{"formula": "Sn2BiTaO6", "sg": "#38", "xc": "MACE-MPA-0 (machine-learned potential)", "lowest zone-centre optic mode frequency (negative when imaginary) [cm-1]": 47.60}
{"formula": "V2WC3", "sg": "I4/mmm", "xc": "MACE-MPA-0 (machine-learned potential)", "Hill-averaged shear modulus GH [GPa]": 152.1, "E_Hill [GPa]": 395.9, "C11 [GPa]": 546.6, "C12 [GPa]": 289.3, "C13 [GPa]": 173.6, "C33 [GPa]": 625.9}
{"formula": "HfZrN2Br2", "case": "freestanding sheet, in-plane uniaxial ε = +6%, ⊥ shortest lattice translation", "xc": "PET-MAD-S 1.6+D3(BJ) (machine-learned potential)", "E_strained − E_unstrained [meV/atom]": 25.31, "uniaxial membrane stress (negative in compression) [N/m]": 7.062}
{"formula": "strontium zirconium oxide (SrZrO3)", "sg": "#99", "experimental value": "SrZrO3 (Pnma): formation enthalpy -422.6 kcal/mol (298 K)", "xc": "PW91", "remark": "doubtful: it includes the strain energy of another functional's geometry", "ΔEf [eV/atom]": -3.37}
{"formula": "BaYO3", "sg": "#74", "xc": "SevenNet-l3i5 (machine-learned potential)", "ΔEf [eV/atom]": -2.72}
{"formula": "rocksalt hafnium monocarbide", "xc": "AM05", "remark": "without LO-TO splitting", "highest-frequency Γ mode without LO–TO splitting [cm-1]": 455}
{"formula": "NbW", "sg": "Cmmm", "xc": "LDA", "atomic volume [A^3/atom]": 16.2}
{"formula": "anatase TiO2", "sg": "I41/amd", "case": "+2% uniaxial strain along [001]", "experimental value": "unstrained TiO2 (anatase, I41/amd): smallest direct gap 3.5 eV", "xc": "GW (G0W0@PBE)", "calculated smallest direct gap [eV]": 4.061}